Computed values

compound & space group & case & method & volume [Å³ per atom] \\
\hline
chalcopyrite ZnSnN2 & - & (001) in-plane biaxial strain of -0.5% & r²SCAN & 13.4 \\
CoGe2 & I4/mcm & - & LDA & 13.2 \\
rhombohedral Sc2PbSnO6 & R3 & (0001) in-plane biaxial strain of +2% & r²SCAN & 13.3 \\
tetragonal Bi2O2ClI & P4mm & - & mBEEF & 23.5 \\